Simulation summary

* diamond (C), interstitial oxygen (O$_{i}$), charge state q = 0: PBEsol (partly with r2SCAN force constants) + T-matrix (remark: not checked against measurements; from a small supercell, whose images affect the defect strongly) lowest resonant phonon-scattering frequency (sharp or broad, from the scattering phase shifts) 4.1 THz
* zinc-blende GaAs, interstitial titanium (Ti$_{i}$), +1 charge state with 3 unpaired e⁻: PBEsol (partly with r2SCAN force constants) + T-matrix (remark: not checked against measurements; the defect's scattering is probably a little low; a charged defect's resonance can depend on the cell's size; leaves out scattering by the defect's spin or reorientation) lowest resonant phonon-scattering frequency (sharp or broad, from the scattering phase shifts) 2.0 THz
* diamond-cubic Ge (Fd-3m), interstitial B, charge -1: r2SCAN + T-matrix (remark: not checked against measurements; rough, as its electronic state depends on the k-points) lowest resonant phonon-scattering frequency (sharp or broad, from the scattering phase shifts) 1.6 THz
* zinc-blende AlP (F-43m), F on P's site, charge +2, F relaxed off the site: PBEsol (partly with r2SCAN force constants) + T-matrix (remark: not checked against measurements; the defect's scattering is probably a little low; a charged defect's resonance can depend on the cell's size) lowest resonant phonon-scattering frequency (sharp or broad, from the scattering phase shifts) 6.0 THz
* m-HfO$_2$, interstitial nickel (Ni$_{i}$), charge state +2: PBEsol (partly with r2SCAN force constants) + T-matrix (remark: not checked against measurements; the defect's scattering is probably a little low; a charged defect's resonance can depend on the cell's size; the host's anharmonic force constants fit less well than usual) lowest resonant phonon-scattering frequency (sharp or broad, from the scattering phase shifts) 4.6 THz
* rutile SnO$_2$, scandium substituting for tin (ScSn), charge state -1: r2SCAN + T-matrix (remark: not checked against measurements; the defect's scattering is probably a little low; a charged defect's resonance can depend on the cell's size) lowest resonant phonon-scattering frequency (sharp or broad, from the scattering phase shifts) 4.2 THz
* zinc-blende AlSb, interstitial iron (Fe$_{i}$), +1 charge state with 3 unpaired e⁻: r2SCAN + T-matrix (remark: not checked against measurements; the defect's scattering is probably a little low; a charged defect's resonance can depend on the cell's size; leaves out scattering by the defect's spin or reorientation) lowest resonant phonon-scattering frequency (sharp or broad, from the scattering phase shifts) 2.6 THz
* ZnInGaO4 (R3m), Mg on Ga's site, ordered model, charge -1: r2SCAN + T-matrix (remark: not checked against measurements; the defect's scattering is probably a little low; a charged defect's resonance can depend on the cell's size; the real, disordered material conducts heat much less well) lowest resonant phonon-scattering frequency (sharp or broad, from the scattering phase shifts) 2.6 THz
* ZB InP, interstitial hydrogen (H$_{i}$), charge state +1: HSE06 (partly with r2SCAN force constants) + T-matrix (remark: not checked against measurements; the defect's scattering is probably a little low; a charged defect's resonance can depend on the cell's size; rough, as an atom is too loosely held to be harmonic) lowest resonant phonon-scattering frequency (sharp or broad, from the scattering phase shifts) 1.5 THz
* 3C-SiC, gold substituting for silicon (AuSi), neutral defect with 3 unpaired electrons: PBEsol (partly with r2SCAN force constants) + T-matrix (remark: not checked against measurements; leaves out scattering by the defect's spin or reorientation; from a small supercell, whose images affect the defect strongly) lowest resonant phonon-scattering frequency (sharp or broad, from the scattering phase shifts) 2.9 THz
* zinc-blende GaSb, vacancy on the Sb sublattice, charge state +3: PBEsol (partly with r2SCAN force constants) + T-matrix (remark: not checked against measurements; the defect's scattering is probably a little low; a charged defect's resonance can depend on the cell's size; the host's gap nearly or wholly closes in this functional; a lower structure may have been missed; this charge state may not be the stable one) lowest resonant phonon-scattering frequency (sharp or broad, from the scattering phase shifts) 2.4 THz
* alpha-Al$_2$O$_3$, rhodium substituting for aluminum (RhAl), charge state q = 0: r2SCAN + T-matrix (remark: not checked against measurements) lowest resonant phonon-scattering frequency (sharp or broad, from the scattering phase shifts) 9.0 THz
* c-BN, interstitial hydrogen (H$_{i}$), charge state -1: PBEsol (partly with r2SCAN force constants) + T-matrix (remark: not checked against measurements; the defect's scattering is probably a little low; a charged defect's resonance can depend on the cell's size) lowest resonant phonon-scattering frequency (sharp or broad, from the scattering phase shifts) 8.3 THz
* beta-Si$_3$N$_4$, interstitial phosphorus (P$_{i}$), charge state +2, 1 unpaired electron: r2SCAN + T-matrix (remark: not checked against measurements; the defect's scattering is probably a little low; a charged defect's resonance can depend on the cell's size; leaves out scattering by the defect's spin or reorientation; this method makes the pure crystal's conductivity far too high) lowest resonant phonon-scattering frequency (sharp or broad, from the scattering phase shifts) 4.1 THz
* zinc-blende InAs (F-43m), Au on In's site, neutral, 2 unpaired electrons: HSE06 (partly with r2SCAN force constants) + T-matrix (remark: not checked against measurements; leaves out scattering by the defect's spin or reorientation; from a small supercell, whose images affect the defect strongly) lowest resonant phonon-scattering frequency (sharp or broad, from the scattering phase shifts) 1.0 THz
* B1 MgO, carbon substituting for oxygen (CO), neutral defect with 2 unpaired electrons: HSE06 (partly with r2SCAN force constants) + T-matrix (remark: not checked against measurements; leaves out scattering by the defect's spin or reorientation; the change in the bonds probably reaches beyond the atoms calculated) lowest resonant phonon-scattering frequency (sharp or broad, from the scattering phase shifts) 14 THz
* bixbyite In$_2$O$_3$, selenium substituting for oxygen (SeO), relaxed off-site Se, interstitial–vacancy-like configuration, defect charge +4: r2SCAN + T-matrix (remark: not checked against measurements; the defect's scattering is probably a little low; a charged defect's resonance can depend on the cell's size) lowest resonant phonon-scattering frequency (sharp or broad, from the scattering phase shifts) 1.8 THz
* wurtzite GaN (P63mc), La on Ga's site, charge +1, 1 unpaired electron: HSE06 (partly with r2SCAN force constants) + T-matrix (remark: not checked against measurements; the defect's scattering is probably a little low; a charged defect's resonance can depend on the cell's size; leaves out scattering by the defect's spin or reorientation; rough, as its electronic state depends on the k-points) lowest resonant phonon-scattering frequency (sharp or broad, from the scattering phase shifts) 1.8 THz
* wurtzite ZnO (P63mc), interstitial Na, charge +1: PBEsol (partly with r2SCAN force constants) + T-matrix (remark: not checked against measurements; the defect's scattering is probably a little low; a charged defect's resonance can depend on the cell's size) lowest resonant phonon-scattering frequency (sharp or broad, from the scattering phase shifts) 2.5 THz
* wurtzite AlN (P6$_3$mc), titanium substituting for aluminum (TiAl), charge state +1: HSE06 (partly with r2SCAN force constants) + T-matrix (remark: not checked against measurements; the defect's scattering is probably a little low; a charged defect's resonance can depend on the cell's size) lowest resonant phonon-scattering frequency (sharp or broad, from the scattering phase shifts) 6.5 THz
* beta-Ga2O3 (C2/m), F on O's site, threefold (two octahedral Ga neighbors) O site, charge +1: r2SCAN + T-matrix (remark: not checked against measurements; the defect's scattering is probably a little low; a charged defect's resonance can depend on the cell's size) lowest resonant phonon-scattering frequency (sharp or broad, from the scattering phase shifts) 6.5 THz
* zinc-blende GeSi (F-43m), Zr on Si's site, ordered model, neutral, Zr relaxed off the site: r2SCAN + T-matrix (remark: not checked against measurements; the real, disordered material conducts heat much less well) lowest resonant phonon-scattering frequency (sharp or broad, from the scattering phase shifts) 2.0 THz
* zinc-blende AlAs, boron substituting for arsenic (BAs), charge state -2: r2SCAN + T-matrix (remark: not checked against measurements; the defect's scattering is probably a little low; a charged defect's resonance can depend on the cell's size) lowest resonant phonon-scattering frequency (sharp or broad, from the scattering phase shifts) 4.5 THz